We ran ωB97M-V/SMD//B3LYP-D4 on the B(NH$_2$)$_2$–NHB(NH$_2$)$_2$ cluster model of boron nitride with its B–N bond cleaved by F⁻ in aqueous solution (3 further explicit waters, etchant at 1 mol/L, associative path) (remark: this method missed its lab check) and found that its electronic energy change on forming the reactant complex from the isolated reactants is -44.0 kJ/mol, its E$_{el}$(TS1, B-F formation) − E$_{el}$(separated reactants) is 20.3 kJ/mol, its electronic energy of intermediate 1 (adduct) referenced to the infinitely separated reactants is 3.3 kJ/mol, its ΔE(TS2, H transfer) relative to separated reactants is 39.2 kJ/mol, its electronic energy of the second reaction intermediate (adduct) measured from the reactants at infinite separation is 18.3 kJ/mol and its electronic energy change from the separated reactants to transition state 3 (B-N bond dissociation) is 52.3 kJ/mol.

We ran ωB97M-V/SMD//B3LYP-D4 on the Si–N bond-breaking reaction between OH⁻ and a cluster mimicking silicon nitride (Si(NH$_2$)$_2$F-NHSiH$_3$) under aqueous conditions (6 further explicit waters, etchant at 1 mol/L, associative path) (remark: this method missed its lab check) and found that its electronic energy change on forming the reactant complex from the isolated reactants is -34.1 kJ/mol, its electronic energy of TS1 (Si–O bond formation and H transfer) relative to the separated reactants is -20.6 kJ/mol, its electronic energy of intermediate 1 (adduct) referenced to the infinitely separated reactants is -88.0 kJ/mol, its ΔE(TS2, H transfer) relative to separated reactants is -47.2 kJ/mol, its electronic energy of the second reaction intermediate (adduct) measured from the reactants at infinite separation is -54.5 kJ/mol and its E$_{elec}$ of the Si–N cleavage/H-transfer transition state TS3 relative to the sum of the isolated reactant energies is -51.9 kJ/mol.

We ran ωB97M-V/SMD//B3LYP-D4 on B–O bond breaking by HF$_2$⁻(aq) in the B(OH)$_2$-OSi(OH)$_3$ cluster model of borosilicate glass (no further explicit waters, etchant at 1 mol/L, associative path) (remark: this method missed its lab check; with so few waters the separated reactants lie too high, so the etchant seems too reactive) and found that its electronic energy change on forming the reactant complex from the isolated reactants is -60.1 kJ/mol, its electronic energy of TS1 (B–F bond formation and H transfer) relative to the separated reactants is -27.4 kJ/mol, its electronic energy change on forming the intermediate adduct from the isolated reactants is -62.2 kJ/mol, its electronic energy of the second transition state (B–O bond breaking with hydrogen transfer) with respect to the isolated reactants is 1.4 kJ/mol and its electronic energy of the post-reactive complex measured from the reactants at infinite separation is -87.0 kJ/mol.

When the aqueous oxidation of the Si-Si bond of SiH-Si at a corner of a ten-atom cage cut from silicon and capped with H, as on a (111) face (a cluster model of silicon) by peracetic acid with HF (3 further explicit waters, etchant at 1 mol/L, its parts already together, multistep oxidation) is calculated with ωB97M-V/SMD//B3LYP-D4 (remark: this method missed its lab check), the electronic energy change on forming the reactant complex from the isolated reactants is -32.6 kJ/mol, the electronic energy of TS1 (Si–O bond formation and H transfer) relative to the separated reactants is 47.6 kJ/mol, the electronic energy change on forming the intermediate adduct from the isolated reactants is 50.8 kJ/mol, the E$_{el}$(TS2) − E$_{el}$(separated reactants) for Si-O bond formation, Si-Si and O-O bond cleavage and H transfer is 67.0 kJ/mol and the electronic energy of the post-reactive complex measured from the reactants at infinite separation is -503.2 kJ/mol.

When F⁻-mediated splitting of InF$_2$(H$_2$O)-OIn(OH)$_2$(H$_2$O) (In$_2$O$_3$ model cluster) at its In–O bond under aqueous conditions (3 further explicit waters, etchant at 1 mol/L, a path on which the metal first binds the new group) is calculated with ωB97M-V/SMD//B3LYP-D4 (remark: this method missed its lab check; includes the metal's uptake of water; the metal may hold too few waters; forms with a further bridge, which can be much lower, were left out), the electronic energy change on forming the reactant complex from the isolated reactants is -158.8 kJ/mol.

When the aqueous cleavage of the Si-H bond of Si-H on the dimer of a nine-atom cage cut from Si(100) and capped with H (a cluster model of silicon) by OH⁻ with N(CH3)4⁺ (3 further explicit waters, etchant at 1 mol/L, its parts already together, associative path) is calculated with ωB97M-V/SMD//B3LYP-D4 (remark: this method missed its lab check), the electronic energy change on forming the reactant complex from the isolated reactants is -31.5 kJ/mol, the E$_{el}$(TS1, Si-O formation) − E$_{el}$(separated reactants) is -21.5 kJ/mol, the electronic energy change on forming the intermediate adduct from the isolated reactants is -49.5 kJ/mol, the electronic energy of the second transition state (Si–H bond breaking with hydrogen transfer) with respect to the isolated reactants is 17.4 kJ/mol and the electronic energy of the post-reactive complex measured from the reactants at infinite separation is -101.1 kJ/mol.

When Zr-O bond breaking by H2O, with assistance from NH$_3$, in the water-solvated Zr(OH)$_3$-OZr(OH)$_3$ cluster model of ZrO$_2$ (3 further explicit waters, etchant at 1 mol/L, hydrolysis) is calculated with ωB97M-V/SMD//B3LYP-D4 (remark: this method missed its lab check; includes the metal's uptake of water; the metal may hold too few waters; forms with a further bridge, which can be much lower, were left out), the electronic energy change on forming the reactant complex from the isolated reactants is -175.2 kJ/mol, the ΔE$_{elec}$(TS, Zr–O cleavage) vs. separated reactants is -126.2 kJ/mol and the electronic energy of the post-reactive complex measured from the reactants at infinite separation is -127.9 kJ/mol.

When the Si–O bond-breaking reaction in aqueous H$_2$PO$_4$⁻ etching of strained SiO$_2$, modeled at Si(OH)$_2$-O in the ring cluster Si(OH)$_2$O(SiH$_2$O) (3 further explicit waters, etchant at 1 mol/L, associative path) is calculated with ωB97M-V/SMD//B3LYP-D4 (remark: this method missed its lab check), the electronic energy change on forming the reactant complex from the isolated reactants is -58.7 kJ/mol, the E$_{el}$(TS1, Si-O formation) − E$_{el}$(separated reactants) is -53.9 kJ/mol, the electronic energy change on forming the intermediate adduct from the isolated reactants is -84.1 kJ/mol, the electronic energy of the second transition state (Si–O bond breaking) with respect to the isolated reactants is -70.5 kJ/mol and the electronic energy of the post-reactive complex measured from the reactants at infinite separation is -158.2 kJ/mol.

We ran ωB97M-V/SMD//B3LYP-D4 on the aqueous reaction TiF$_3$-NHTi(OH)$_3$ + F⁻ (Ti–N cleavage, cluster model of an oxidized Ti nitride surface) (3 further explicit waters, etchant at 1 mol/L, a path on which the metal first binds the new group) (remark: this method missed its lab check; includes the metal's uptake of water; the metal may hold too few waters; forms with a further bridge, which can be much lower, were left out) and found that its electronic energy change on forming the reactant complex from the isolated reactants is -168.3 kJ/mol, its E$_{el}$(TS1, Ti-F formation) − E$_{el}$(separated reactants) is -133.2 kJ/mol, its E$_{el}$(intermediate) − E$_{el}$(separated reactants) with the bond intact and a new non-H2O ligand on the metal is -209.8 kJ/mol and its electronic energy of the post-reactive complex measured from the reactants at infinite separation is -266.9 kJ/mol.

We ran ωB97M-V/SMD//B3LYP-D4 on the wet-etch step in which F⁻ breaks the Si-N bond of SiF$_2$-NH in ring SiF$_2$NH(SiH$_2$NH)$_3$, a cluster representing silicon nitride, in water (3 further explicit waters, etchant at 1 mol/L, associative path) (remark: this method missed its lab check) and found that its electronic energy change on forming the reactant complex from the isolated reactants is -43.1 kJ/mol, its electronic energy of TS1 (Si–O bond formation and H transfer) relative to the separated reactants is -24.5 kJ/mol, its electronic energy of intermediate 1 (adduct) referenced to the infinitely separated reactants is -61.4 kJ/mol, its ΔE(TS2, H transfer) relative to separated reactants is -34.9 kJ/mol, its electronic energy of the second reaction intermediate (adduct) measured from the reactants at infinite separation is -76.2 kJ/mol and its electronic energy change from the isolated reactants to intermediate 3 (adduct) is -76.1 kJ/mol.

We ran ωB97M-V/SMD//B3LYP-D4 on the aqueous cleavage of the Ta-N bond of TaO(OH)2-NHTaO(OH)2 (a cluster model of the oxidised surface of a nitride of Ta) by F⁻ (3 further explicit waters, etchant at 1 mol/L, a path on which the metal first binds the new group) (remark: this method missed its lab check; includes the metal's uptake of water; the metal may hold too few waters; forms with a further bridge, which can be much lower, were left out) and found that its electronic energy change on forming the reactant complex from the isolated reactants is -199.9 kJ/mol and its E$_{el}$(TS1, Ta-F formation) − E$_{el}$(separated reactants) is -191.0 kJ/mol.

When the oxidation by aqueous H$_2$O$_2$ plus HF of the Si-Si back bond of SiF$_2$-Si on an edge of an H-capped Si10 cluster ((100) model) (3 further explicit waters, etchant at 1 mol/L, its parts already together, multistep oxidation) is calculated with ωB97M-V/SMD//B3LYP-D4 (remark: this method missed its lab check), the electronic energy change on forming the reactant complex from the isolated reactants is -27.9 kJ/mol, the electronic energy of TS1 (Si–O bond formation and H transfer) relative to the separated reactants is -13.4 kJ/mol, the electronic energy change on forming the intermediate adduct from the isolated reactants is -23.8 kJ/mol, the E$_{el}$(TS2) − E$_{el}$(separated reactants) for Si-O bond formation, Si-Si and O-O bond cleavage and H transfer is 2.0 kJ/mol and the electronic energy of the post-reactive complex measured from the reactants at infinite separation is -584.3 kJ/mol.

We ran ωB97M-V/SMD//B3LYP-D4 on the aqueous cleavage of the Ge-O bond of GeF3-OSi(OH)3 (a cluster model of a silicate of Ge) by H3PO4 (3 further explicit waters, etchant at 1 mol/L, associative path) (remark: this method missed its lab check) and found that its electronic energy change on forming the reactant complex from the isolated reactants is -60.2 kJ/mol, its electronic energy of intermediate 1 (adduct) referenced to the infinitely separated reactants is -66.1 kJ/mol, its ΔE(TS2, H transfer) relative to separated reactants is -57.7 kJ/mol, its electronic energy of the second reaction intermediate (adduct) measured from the reactants at infinite separation is -105.8 kJ/mol, its TS3 electronic energy referenced to the free reactants (Ge-O bond-forming step) is -95.7 kJ/mol and its electronic energy change from the isolated reactants to intermediate 3 (adduct) is -135.5 kJ/mol.

When the aqueous oxidation of the Ge-Ge bond of GeH2(GeH3)-GeH3 (a cluster model of germanium) by peracetic acid with HF (3 further explicit waters, etchant at 1 mol/L, its parts already together, one-step oxidation) is calculated with ωB97M-V/SMD//B3LYP-D4 (remark: this method missed its lab check), the electronic energy change on forming the reactant complex from the isolated reactants is -27.7 kJ/mol.

When the aqueous oxidation of the Si-Si bond of SiHF2-SiH3 (a cluster model of silicon) by peracetic acid with HF (3 further explicit waters, etchant at 1 mol/L, its parts already together, multistep oxidation) is calculated with ωB97M-V/SMD//B3LYP-D4 (remark: this method missed its lab check), the electronic energy change on forming the reactant complex from the isolated reactants is -29.7 kJ/mol, the relative electronic energy of TS1 (Si–O formation and 3 H transfers, separated reactants taken as zero) is -12.5 kJ/mol, the electronic energy change on forming the intermediate adduct from the isolated reactants is -23.2 kJ/mol, the E$_{el}$(TS2) − E$_{el}$(separated reactants) for Si-O bond formation, Si-Si and O-O bond cleavage and H transfer is 0.9 kJ/mol and the electronic energy of the post-reactive complex measured from the reactants at infinite separation is -619.7 kJ/mol.

When the aqueous cleavage of the Cd-Se bond of Cd(OH)(H2O)2-SeH (a cluster model of CdSe) by water (3 further explicit waters, in pure water, hydrolysis) is calculated with ωB97M-V/SMD//B3LYP-D4 (remark: this method missed its lab check; includes the metal's uptake of water; the metal may hold too few waters), the electronic energy change on forming the reactant complex from the isolated reactants is -77.2 kJ/mol, the ΔE$_{elec}$(TS, Cd–Se cleavage) vs. separated reactants is -12.2 kJ/mol and the electronic energy of the post-reactive complex measured from the reactants at infinite separation is -13.8 kJ/mol.